Calculations on CuNiRuNb (space group Pmmm, orthorhombic) with DFT-LDA yield a mean Fermi velocity of 3.826 10⁵ m/s.
Calculations on MoNiCu2 (space group P4mm) with MS-B86bl yield a mean Fermi velocity of 3.752 10⁵ m/s.
With r2SCAN+SOC, we obtain for anti-CdI2-type Ta2C (under biaxial strain of -0.8% in the (11-20) plane) (remark: doubtful) a mean Fermi velocity of 3.821 10⁵ m/s.
With HSE, we obtain for RhZrHf2 (space group P4/mmm, tetragonal) (remark: doubtful) a mean Fermi velocity of 4.970 10⁵ m/s.